## Lu3MnFeSb3O14 (space group R-3m, #166)
HSE results
remark: not the ground state
largest single-site spin moment (m_max): 4.572 μB